- Ce2Ru2Sn (Cmmm): GGA-PBEsol f-electron excitation energy to the unoccupied bands in the Hubbard-I approximation 0.7 eV